AsAuC2Ta4 (P-6m2) (-1.6% isotropic strain within the (0001) plane) was studied in PET-MAD-S 1.6 (machine-learned potential), where its energy relative to the unstrained cell equals 4.895 meV/atom and its mean in-plane stress, positive in tension equals -3.410 GPa.

Within M11-L, S3Sc4Se (Cmmm) is found to have a calculated band gap of 0.00 eV.

AlO6Sn2Ta (R-3) (using the Ge2AlTaO6 cell parameters) was studied in rev-vdW-DF2, where its electron effective mass equals 1.02 m_e.

Cu2In3Ti3 (P-62m) was studied in HSE06 (remark: doubtful), where its volume equals 17.3 Å³/atom.

cadmium metastannate (R-3c) (+2% isotropic strain within the (0001) plane) was studied in r2SCAN, where its median energy of the optical transitions equals 8.149 eV and its mean in-plane stress, positive in tension equals 7.084 GPa.

AgCo2In4Ti4 (P2/m) (+1.2% isotropic strain within the (001) plane) was studied in SevenNet-l3i5 (machine-learned potential), where its energy relative to the unstrained cell equals 1.958 meV/atom and its mean in-plane stress, positive in tension equals 1.436 GPa.

Within PBEsol, HfMnPtRh (F-43m) is found to have a lowest optical phonon at the zone centre (negative if imaginary) of 102.4 cm⁻¹.

Al3Fe2Ga (Fd-3m) was studied in SevenNet-l3i5 (machine-learned potential) (remark: without LO-TO splitting), where its highest zone-center phonon equals 327 cm-1.